When TiPtTe4 [#10] (at 0.5 GPa) is calculated with rev-vdW-DF2, the near-Fermi-level density of states (DOS, window half-width ≈ 0.2 eV) is 0.641 states/eV per atom.

We ran GGA-PBEsol on ScInS2 [#160] and found that its E_f is -1.34 eV atom⁻¹.

We ran HSEsol on Ba2AgIn4Al3 [#115] (remark: without LO-TO splitting) and found that its ω_max(Γ) is 292 cm-1.

When TaCr2B4 [#71] is calculated with MACE-MPA-0 (machine-learned potential), the shear modulus (VRH average) is 197.2 GPa, the Hill-averaged Young's modulus is 481.9 GPa, the polycrystalline Poisson's ratio ν (Hill average) is 0.222, the isotropic aggregate VP is 7.884 km s⁻¹, the transverse elastic wave velocity in the polycrystal is 4.712 km s⁻¹ and the Debye temperature from elastic constants is 752.9 K.

When Co2PdSiO4 [#42] (-1.5% biaxial strain in the (001) plane) is calculated with GGA-PBEsol, the highest spin moment of any atom is 2.255 μ_B, the E_strained − E_unstrained is 2.170 meV/atom and the average in-plane normal stress (+ tensile, − compressive) is -2.051 GPa.

When MnNiGe4 [#123] is calculated with PBEsol+DMFT, the largest screened d-shell local moment in the paramagnetic phase is 2.241 μ_B and the max. d-shell μ_inst is 2.795 μ_B.

We ran GGA-PBEsol on PdNiSn2 [#11] (at 6 GPa) and found that its mean atomic volume is 16.8 A^3/atom.

We ran HSE06 on Cu3BrI2 [#44] (remark: doubtful: it includes the strain energy of another functional's geometry) and found that its E_f is -0.46 eV atom⁻¹.